formula & space group & case & theory & remark & result & observed \\
\hline
(001) monoclinic NiP2 surface & - & 7.3 Å film & GGA-PBE & - & work function 5.0 eV & - \\
Sn2SSe2Te & P3m1 & As substituting for Te, under -1% of biaxial strain in the (0001) plane (on the ordered crystal's own axes), 1 in 4 & PBE+D3 & - & density of states within about 0.4 eV of the Fermi level 0.244 states/eV per atom & - \\
(10-11) hexagonal La2O2S surface & - & 9.3 Å film & GGA-PBEsol & - & surface energy 0.6 J/m² & - \\
cubic In4CdZnO8 & F-43m & neutral In vacancy, 28-atom cell & GGA-PBEsol & - & mean outward shift of the defect site's first shell of neighbours 0.204 Å; largest shift of a host atom 0.261 Å & - \\
cubic In3SrLiP4 & P-43m & - & GGA-PBEsol & - & lattice constant a 6.149 Å & - \\
rhombohedral Si2GeSn & R3m & As on the Sn site, 1 in 7 & AM05 & doubtful: it includes the strain energy of another functional's geometry & substitution energy 0.0 eV & - \\
Bi2ScTiO6 & R3 & - & optB86b-vdW & - & volume 13 Å³ per atom & - \\
rhombohedral InYSSe2 & R3m & free-standing 2D crystal, 1 layer & PBE+D3(BJ) & - & mean distance to the nearest neighbour 2.704 Å; height between the outermost atoms 6.333 Å; lattice constant a 4.001 Å & - \\
Ba2LuNbO6 & Fm-3m & neutral Lu-on-Ba antisite, 30-atom cell & LAK & doubtful: the moment doesn't fit the electron count, so bands are partly filled on this k-mesh & computed widest gap near the Fermi level 3.485 eV; computed gap between filled and empty levels 0.000 eV & - \\
trigonal ZrHf2Se6 & P-3m1 & neutral Hf on the Zr site, 36-atom cell & PBE+D3(BJ) & - & computed gap between filled and empty levels 0.151 eV & - \\
tetragonal PdK2Cl4 & P4/mmm & under +0.75% of biaxial strain in the (001) plane & HSE & - & computed gap between filled and empty levels 3.146 eV & - \\
(0001) β-Si3N4 surface & - & 5.8 Å film & PBEsol+D3(BJ) & - & electron affinity 3.9 eV & Si3N4 (amorphous): electron affinity 2.1 eV \\